Q: What does GGA-PBEsol give for Bi1 Cl6 K2 Rb1 (Fm3̄m) (at 3 GPa)?
A: The reciprocal of the direction-averaged inverse hole effective mass is 0.699 m_0.

Task: estimate the PBE+D3 result for As4P3Cl3 (Pc) (+2.25% biaxial strain in the (001) plane) (remark: doubtful).
Answer: reciprocal of the direction-averaged inverse hole effective mass 1.483 m_0